Calculated properties

[optB86b-vdW] AlSbO₃ (R3̄, No. 148): density = 4.62 g/cm^3, formation energy ΔEcp relative to the most competing phases = 13 meV atom⁻¹
[DFT-HSE06] LiAg₃Ga₂₀S₃₂ (I4̄2m, No. 121): calculated VBM–CBM gap = 2.40 eV